DFT results

TaNbP2 (space group Imm2), +1% biaxial strain in the (001) plane
functional: SevenNet-l3i5 (machine-learned potential)
E_strain: 3.671 meV atom⁻¹
mean biaxial stress (tension positive): 3.651 GPa

PdNi3Ge4 (palladium nickel germanide) (space group #6), at 5 gigapascals
functional: LDA
theoretical energy band gap: 0.00 eV

GaAl2N3 (gallium aluminum nitride) (space group #8), Cm ordering, 39% unlike pairs
functional: r2SCAN
E − E(Cm order, 50% unlike pairs): 1.406 meV atom⁻¹

Ti2NbAlC2 (titanium niobium aluminum carbide) (space group #156), at 3 gigapascals
functional: PBEsol
density of states within about 0.4 eV of the Fermi energy: 0.329 states/eV per atom

WMoRu2Co4 intermetallic (space group #38), biaxially strained by +3% in the (001) plane
functional: PBEsol
mean atomic volume: 12.5 Å3/atom

YNbO4 (yttrium niobium oxide) (space group #4), -2.4% biaxial strain in (100), no Poisson relaxation
functional: PBEsol
E_strain: 15.88 meV atom⁻¹
mean biaxial stress (tension positive): -8.613 GPa

Mg3GaAlO6 (magnesium gallium aluminum oxide) (space group #160), +1.5% uniaxial deformation along [0001]
functional: r2SCAN
E_strain: 1.718 meV atom⁻¹
σ_uniaxial (tensile > 0): 3.409 GPa

Rh2O3(II)-type In2O3, +1.5% biaxial strain in (001), no Poisson relaxation
functional: PBE
remark: doubtful
harmonic average of the effective mass of holes over crystal directions: 3.042 m_e